Computed values

Compound & Space group & Case & Method & Seebeck coefficient at 900 K and a carrier concentration of 1e+18 cm⁻³ [μV K⁻¹] & Seebeck coefficient at 900 K and a carrier concentration of 1e+19 cm⁻³ [μV K⁻¹] & Seebeck coefficient at 900 K and a carrier concentration of 1e+20 cm⁻³ [μV K⁻¹] & Seebeck coefficient at 900 K and a carrier concentration of 1e+21 cm⁻³ [μV K⁻¹] \\
\hline
Ag$_2$HgSiSeS$_3$ & Cm & p-type carriers & HSE06 with spin–orbit coupling & 709 & 512 & 316 & 138 \\
Ba3Cd2Sb4 & C2/m & holes & HSE06 with spin–orbit coupling & -14 & -12 & 17 & 46 \\